α-quartz (SiO₂) (0001) with 9.7 geminal silanols per nm² and 2.8 per nm² of added HCl, one impact of a neutral 50 eV Ar atom, incident along the normal, on a line that passes 1.88 Å from Cl 2.1 Å above the top and 0.48 Å from H 0.6 Å above the top, slab at 0 K by r2SCAN molecular dynamics (remark: not checked against measurements; the slab is thin for this impact; one trajectory, not a mean) → angle between the outgoing direction of the reflected Ar and the surface normal 23 degrees, angle between the incoming and outgoing velocity vectors of the reflected argon 157 degrees, exit angle of the HCl (loose before the impact) ejected from the front (from the normal, the lower of its 2 distinct values) 23 degrees, exit angle of the HCl (loose before the impact) ejected from the front (from the normal, the higher of its 2 distinct values) 43 degrees
adsorbate-free MgO(100), one impact of a neutral 25 eV Ar atom, incident along the normal, on a line that passes 1.09 Å from O at the top and 1.11 Å from Mg at the top, slab at 0 K by r2SCAN molecular dynamics (remark: not checked against measurements; one trajectory, not a mean) → angle between the outgoing direction of the reflected Ar and the surface normal 9 degrees, angle between the incoming and outgoing velocity vectors of the reflected argon 171 degrees